{"formula": "Zr8Co2FeNi", "sg": "P422", "xc": "PET-OMat-S (machine-learned potential)", "bulk modulus B0 [GPa]": 112}
{"formula": "Cd2AsP3", "sg": "C2", "xc": "DFT-PBEsol", "bulk modulus B0 [GPa]": 51}
{"formula": "Zr4O2SbS", "sg": "P-6m2", "xc": "DFT-PBEsol", "bulk modulus B0 [GPa]": 158}
{"formula": "tetragonal CaGa2PbPd", "sg": "I4mm", "xc": "optB88-vdW", "bulk modulus B0 [GPa]": 50}
{"formula": "In2Al3Sb5", "sg": "R-3m", "xc": "MACE-MPA-0 (machine-learned potential)", "bulk modulus B0 [GPa]": 47}
{"formula": "monoclinic CaO6Ta2", "sg": "C2/m", "xc": "PET-OMAD-S (machine-learned potential)", "bulk modulus B0 [GPa]": 101}
{"formula": "NiPtTe10", "sg": "C2/m", "xc": "DFT-PBEsol", "bulk modulus B0 [GPa]": 44}
{"formula": "tetragonal Be4CdS5", "sg": "I-4m2", "xc": "DFT-PBEsol", "bulk modulus B0 [GPa]": 88}
{"formula": "Sr2Ca2AsS2Cl", "sg": "Imm2", "xc": "DFT-PBEsol", "bulk modulus B0 [GPa]": 47}
{"formula": "rhombohedral BaGe2Pd", "sg": "R-3m", "xc": "DFT-PBEsol", "bulk modulus B0 [GPa]": 69}
{"formula": "rhombohedral O2SrZn", "sg": "R-3m", "xc": "DFT (LDA)", "bulk modulus B0 [GPa]": 76}
{"formula": "monoclinic La4N2O3", "sg": "C2/m", "xc": "DFT-PBEsol", "bulk modulus B0 [GPa]": 93}
{"formula": "BaCdOPo", "sg": "P63mc", "xc": "PET-MAD-S 1.6 (machine-learned potential)", "bulk modulus B0 [GPa]": 44}
{"formula": "orthorhombic Ni3PtTa6", "sg": "Amm2", "xc": "PET-OMat-S (machine-learned potential)", "bulk modulus B0 [GPa]": 197}
{"formula": "tetragonal Co2CuTi3", "sg": "P4/mmm", "xc": "DFT-PBEsol", "bulk modulus B0 [GPa]": 171}
{"formula": "RuNiCu2Al4", "sg": "Pmmm", "xc": "DFT-PBEsol", "bulk modulus B0 [GPa]": 162}
{"formula": "rhombohedral MgSe2Sr", "sg": "R3m", "xc": "DFT-PBEsol", "bulk modulus B0 [GPa]": 53}
{"formula": "monoclinic AsH4Sb3Sr4", "sg": "Cm", "xc": "DFT-PBEsol", "bulk modulus B0 [GPa]": 31}
{"formula": "orthorhombic CuGaTiZn", "sg": "Pmmm", "xc": "DFT-PBEsol", "bulk modulus B0 [GPa]": 129}
{"formula": "tetragonal Nb2NiOsSn2", "sg": "I-42d", "xc": "PET-OMat-S (machine-learned potential)", "bulk modulus B0 [GPa]": 159}
{"formula": "In5P4Sb", "sg": "I-4m2", "xc": "DFT-PBEsol", "bulk modulus B0 [GPa]": 60}
{"formula": "Fe4SiGe3", "sg": "Im-3m", "xc": "PET-OMat-S (machine-learned potential)", "bulk modulus B0 [GPa]": 196}
{"formula": "orthorhombic Pt2TaZn", "sg": "Pmm2", "xc": "PET-OMAD-S (machine-learned potential)", "bulk modulus B0 [GPa]": 215}
{"formula": "monoclinic NaS5Tl", "sg": "Cm", "xc": "DFT-PBEsol", "bulk modulus B0 [GPa]": 17}
{"formula": "trigonal C2NTi3", "sg": "P-3m1", "xc": "MACE-MPA-0 (machine-learned potential)", "bulk modulus B0 [GPa]": 281}
{"formula": "monoclinic BaO8Ta2Ti", "sg": "C2/m", "xc": "DFT-PBEsol", "bulk modulus B0 [GPa]": 44}
{"formula": "CdIn2SnN4", "sg": "I-42m", "xc": "DFT-PBEsol", "bulk modulus B0 [GPa]": 133}
{"formula": "rhombohedral BiCl6In2Rb", "sg": "R3", "xc": "DFT-HSE06", "bulk modulus B0 [GPa]": 12}
{"formula": "La3Zn2Si", "sg": "Cmmm", "xc": "PET-OMat-S (machine-learned potential)", "bulk modulus B0 [GPa]": 51}
{"formula": "tetragonal Ag5MgSr", "sg": "I-4m2", "xc": "PET-OMAD-S (machine-learned potential)", "bulk modulus B0 [GPa]": 67}
{"formula": "rhombohedral ordered In0.6Al0.4As0.2Sb0.8", "sg": "R3m", "xc": "PET-OMat-S (machine-learned potential)", "bulk modulus B0 [GPa]": 44}
{"formula": "hexagonal Al6Ti2Y", "sg": "P6/mmm", "xc": "MACE-MPA-0 (machine-learned potential)", "bulk modulus B0 [GPa]": 86}